At the PBEsol level, HfZr3O8 in C2/m shows a min. O–1NN distance of 2.079 Å and a maximum first-shell bond length around oxygen of 2.104 Å.
At the PBE level, delta-AlHO2 in Pmn2_1 (remark: doubtful) shows a min. O–1NN distance of 1.039 Å and a maximum first-shell bond length around oxygen of 1.514 Å.
According to PBEsol, ordered In0.5GaAl0.5O3 in Cm has a min. O–1NN distance of 1.830 Å and a maximum first-shell bond length around oxygen of 2.187 Å.
At the PBE level, GeIn2O7Si in Cm shows a min. O–1NN distance of 1.621 Å and a maximum first-shell bond length around oxygen of 1.772 Å.
At the PBEsol level, MoWO6 in P4mm (+3% uniaxial strain along [100], other dimensions held) (remark: doubtful) shows a min. O–1NN distance of 1.703 Å.
According to PBEsol, O6Si2Sn in C2/c has a min. O–1NN distance of 1.608 Å and a maximum first-shell bond length around oxygen of 1.681 Å.
At the PBE level, ordered Mg0.375Cd0.125Zn0.5O in Pm shows a min. O–1NN distance of 1.956 Å and a maximum first-shell bond length around oxygen of 2.221 Å.
At the PBEsol level, alpha-B3LaO6 shows a min. O–1NN distance of 1.337 Å and a maximum first-shell bond length around oxygen of 1.490 Å.
At the PBE level, Tl6AsSbO6 in Cm shows a min. O–1NN distance of 1.814 Å and a maximum first-shell bond length around oxygen of 1.992 Å.
According to PBEsol, Lu2Si2O7 in C2/m has a min. O–1NN distance of 1.634 Å and a maximum first-shell bond length around oxygen of 1.643 Å.
According to PBE, ordered Mg0.25Zn0.75O in Cm has a min. O–1NN distance of 1.981 Å and a maximum first-shell bond length around oxygen of 2.019 Å.
According to LDA, ordered Mg0.375Zn0.625O in Pm has a min. O–1NN distance of 1.939 Å and a maximum first-shell bond length around oxygen of 1.972 Å.